Calculated properties

We ran DFT (r2SCAN) on Mo5B2As (space group I4/mcm) and found that its Im ε_inter at ħω = 0.5 eV is 154, its Im ε_inter at ħω = 0.75 eV is 85, its Im ε_inter at ħω = 1 eV is 59, its Im ε_inter at ħω = 1.25 eV is 48, its Im ε_inter at ħω = 1.5 eV is 27 and its Im ε_inter at ħω = 2 eV is 16.